DFT results

Within r²SCAN, a (001)-oriented surface of FeZn2 intermetallic (Cmcm) (6.3 Å thick film) is found to have a surface formation energy of 1.36 J m-2.

A (0001) slab of RuIr2Co2 intermetallic (thickness t ≈ 10 Å (ordered-cell indices), Rh substitution at the outermost Ir sites) was studied in LDA, where its DOS within ~0.2 eV of EF equals 1.668 states/eV per atom, its spin polarization near the Fermi level equals -13.86 % and its maximum local spin moment equals 1.358 Bohr magnetons.

A (001)-oriented surface of TiNiAl2 intermetallic (Cmcm) (9.4 Å thick film) was studied in PBEsol, where its DOS within ~0.2 eV of EF equals 0.891 states/eV per atom.

Within r²SCAN, neutral V_Cu in ZrCuGa intermetallic (Imm2) (24-atom cell, μi = μi(pure element)) is found to have a ΔEf of 1.54 eV.